## polar orthorhombic (Pca21) HfO2 with Nb on 3.12% of the cation sites and N on 1.56% of the anion sites, stress-free, one quasi-random Hf31NbO63N cell, single domain, axis 1 the long one and 3 along the polarization as counted from fluorite
r2SCAN+rVV10 results
remark: not checked against measurements
piezoelectric charge coefficient (d33): -1.8 pm/V
piezoelectric charge coefficient (d31): -3.0 pm/V
piezoelectric charge coefficient (d32): -2.0 pm/V
piezoelectric charge coefficient (d15): -2.8 pm/V
piezoelectric charge coefficient (d24): 6.9 pm/V
film piezoelectric modulus d33,f under substrate clamping, along c: -3.36 pm/V